- Al3W2MoO12 (C2/m): rMS-RPBEl (remark: doubtful: it includes the strain energy of another functional's geometry) ΔE_mix vs. Cmmm WAlO4 and Cmmm MoAlO4 -27.05 meV atom⁻¹